1. AgSnBi (P4/nmm): DFT-PBEsol atomic volume 26.5 Å³/atom
2. PtIn7 (Fm-3m): DFT-PBEsol DOS near E_F (about ±0.2 eV) 0.501 states/eV per atom
3. mu-Ta₇Co₆, -1% biaxial strain in the (0001) plane: EAM (force field) atomic volume 14.4 Å³/atom
4. GaSbSe3 (Cc): DFT (LDA) average electron effective mass 0.38 m_0